According to rev-vdW-DF2//r2SCAN+rVV10, the etch step (*O)3SiCl + HCl(g) + H2O(g) → (*O)2SiCl2 + *OH + H2O(g) (HCl breaking the Si-O back bond, with H2O as the proton's relay) on α-cristobalite SiO2(101) with 4.9 single silanols per nm² (1.63 nm² cell) (remark: r2SCAN+rVV10 missed its lab check on barriers; a higher saddle may lie on the way; a lower path may exist) has a ΔETS vs. isolated reactants of 0.88 eV and a backward activation energy Ea,b (adsorbed products as reference) of 0.28 eV.
At the HISS level, Ca on Hf's site next to interstitial H in monoclinic HfO2 (P21/c) (net spin 0 μB at charge +1 and 1 μB at charge 0, in a metastable form at charge 0) (remark: one charge is never the lowest (negative U); such values missed their lab check) shows a vertical optical emission energy, conduction band to defect, charge +1 before capture of 0.16 eV.